First-principles data

Crystal & Symmetry & Case & Method & Remark & Result \\
\hline
barium metaniobate & Pmma & ε$_{biax}$ = +2.4% in the (001) plane, all other strains zero & r²SCAN & - & energy relative to the unstrained cell 16.98 meV/atom; mean in-plane stress, positive in tension 8.024 GPa \\
stannite-type CdCu$_2$GeTe$_4$ & - & sheared by +4.5% between the [110] and [001] axes & PBEsol & - & energy relative to the unstrained cell 4.978 meV/atom; shear stress 1.280 GPa \\
FePd$_2$Ni & P4/mmm & (001) biaxial strain, ε = -1% & EAM (force field) & - & energy relative to the unstrained cell 0.942 meV/atom; mean in-plane stress, positive in tension -1.212 GPa \\
Co$_8$Cr & I4/mmm & uniaxial [100] strain of +2.4% & MEAM (force field) & - & energy relative to the unstrained cell 3.943 meV/atom; uniaxial stress, positive in tension 4.651 GPa \\
Al2TeS4 & C2/m & +3% shear strain between [010] and [100] & SevenNet-l3i5+D3(BJ) (machine-learned potential) & doubtful: it relaxed to a cell whose proportions differ from the given one's by over 8% & energy relative to the unstrained cell 0.548 meV/atom; shear stress 0.257 GPa \\
yttrium heptatantalate & P-6c2 & ε$_{biax}$ = +1.5% in the (0001) plane, all other strains zero & PET-OMAD-S+D3(BJ) (machine-learned potential) & - & energy relative to the unstrained cell 7.916 meV/atom; mean in-plane stress, positive in tension 6.799 GPa \\
Al$_5$Zn$_3$Sr$_2$ & P-4m2 & (110) biaxial strain, ε = -3% & PBEsol & - & energy relative to the unstrained cell 14.45 meV/atom; mean in-plane stress, positive in tension -3.835 GPa \\
ordered Mg$_{0.25}$Hg$_{0.75}$S & R3m & (0001) biaxial strain, ε = +0.8% & AM05 & - & energy relative to the unstrained cell 0.924 meV/atom; mean in-plane stress, positive in tension 0.795 GPa \\
scandium(III) telluride & Fddd & sheared by +1.2% between the [100] and [001] axes & PET-OMAD-S (machine-learned potential) & - & energy relative to the unstrained cell 0.385 meV/atom; shear stress 0.365 GPa \\
Zr$_3$Hf$_2$N$_4$ & P-3m1 & (0001) biaxial strain, ε = +3% & r²SCAN-L & - & energy relative to the unstrained cell 29.10 meV/atom; mean in-plane stress, positive in tension 11.47 GPa \\
AuCl3 & P21/c & +1% biaxial strain in the (001) plane & PET-MAD-S 1.6+D3(BJ) (machine-learned potential) & - & energy relative to the unstrained cell 0.262 meV/atom; mean in-plane stress, positive in tension 0.158 GPa \\
AuW$_3$ & Pm-3n & uniaxial [111] strain of +0.8% & r²SCAN & - & energy relative to the unstrained cell 0.221 meV/atom; uniaxial stress, positive in tension 0.737 GPa \\
HgCuAgGeS$_4$ & I-4 & -3% strain along [100], no Poisson relaxation & r²SCAN & - & energy relative to the unstrained cell 5.886 meV/atom; uniaxial stress, positive in tension -2.795 GPa \\
copper metavanadate & P-1 & uniaxial [001] strain of -2% & MACE-MPA-0+D3(BJ) (machine-learned potential) & - & energy relative to the unstrained cell 0.169 meV/atom; uniaxial stress, positive in tension 0.696 GPa \\
BiNS2F6 & Cmmm & +0.75% shear strain between [100] and [010] & SevenNet-0+D3(BJ) (machine-learned potential) & doubtful: it relaxed to a cell whose proportions differ from the given one's by over 8% & energy relative to the unstrained cell -0.300 meV/atom; shear stress -0.896 GPa \\
CoFeTaTi & F-43m & (001) biaxial strain, ε = -2% & EAM (force field) & - & energy relative to the unstrained cell 1.769 meV/atom; mean in-plane stress, positive in tension -0.848 GPa \\